| Crystal | Space group | System | Functional | Remark | Result |
|---|---|---|---|---|---|
| monoclinic ZrO2 | P21/c | Ga on Zr's site next to a vacancy of O, charge 0, spin 1/2, on the O site with 3 Zr at a mean 2.09 Å, about C1 symmetry, nucleus: Zr with 6 O at 2.04 to 2.26 Å, with the most spin | hybrid DFT (HSE06) | not checked against measurements; this charge is never the stable one | quadrupolar coupling constant of ⁹¹Zr -54.5 MHz; asymmetry parameter η 0.55 |
| HfZrO4 | Pc | F on O's site next to Sc on Hf's site, polar orthorhombic phase, Hf and Zr in alternate (001) planes, charge -1, spin 1/2, on the O site with 2 Hf and 1 Zr at a mean 2.11 Å, about C1 symmetry, nucleus: Zr with 7 O at 2.02 to 2.30 Å, 3.52 Å from the atom with the most spin | DD-PBE0 on HSE06 geometries | not checked against measurements | quadrupolar coupling constant of ⁹¹Zr 23.5 MHz |